DFT results

Compound; Case; Method; Remark; Result
a-InGaZnO4 with 6.9 surface OH sites per nm²; band of the bend of OH bonded to Ga and In (one mode per cell) at the reacting site after the step O-H* + O-SiH2(NHtBu)* → (O)2SiH2* + tBuNH2 (earlier: SiH2(NHtBu)2 binds at O-H and loses NHtBu as tBuNH2), cell area 1.2 nm²; r2SCAN+rVV10; "such values missed their lab check in r2SCAN+rVV10; one small patch, and a learned potential made the glass; the product may have lower forms"; "harmonic vibrational frequency 951 cm⁻¹; ω_harm (D in place of H) 716 cm⁻¹"
zinc-blende ZnS; S(Zn) center, charge +2, Cs symmetry, local vibrational mode: the highest of 3 found about its light atoms, mainly a stretch of S-S; RPBE at r2SCAN's lattice; "the structure may be metastable in r2SCAN; the ground state's spin is unsure; the defect has a further local mode, which wasn't calculated"; harmonic wavenumber for a supercell of 64 lattice sites with single-k-point sampling 519 cm⁻¹